Calculated properties

diffusion of the interstitial O along the coincidence interface of NiAl(110) with O-terminated α-quartz SiO2(0001) (15:8 supercell match, relative rotation 30°, with the strain (2.9% and 0.8%) applied to SiO2) was studied in RPBE (remark: the same calculation in r2SCAN missed its lab check; an idealized interface; some host atoms leave their sites in the lowest form), where its defect segregation energy with respect to bulk NiAl (negative = bound) equals -3.08 eV.
Within RPBE, diffusion of the interstitial C along the Σ9 (221)[1-10] symmetric tilt grain boundary in CsCl-type NiAl (remark: not checked against measurements) is found to have a defect segregation energy with respect to bulk NiAl (negative = bound) of -0.98 eV.